Computed values

Compound & Symmetry & System & Theory & V_rel(pair) − ΣV_rel(isolated defects) [Å^3] & Largest displacement among the host lattice atoms [angstrom] & QTAIM atomic charge q(W) [e] & Minimum W-Cu distance [angstrom] & Distance of the tungsten atom from its nominal lattice position [angstrom] \\
\hline
cubic Cu (copper) & #225 & substitutional W-W pair on Cu sites, 108-site cell, d_pair = 2.48 Å, site-to-site distance 2.53 Å, 4 host neighbors in common & r2SCAN & 0.4 & 0.11 & 0.48 & 2.58 & 0.02 \\